First-principles data

compound, space group, case, method, Curie–Weiss temperature ΘCW from exchange parameters fitted to magnetic orderings [K], width of the magnon spectrum from mapping the energies of magnetic orders onto a spin model [meV], magnon speed from a fit to the energies of magnetic configurations [km/s]
LiFeF4, I41md, transition: Néel, r2SCAN+U fit to orders, -187, 17, 5.8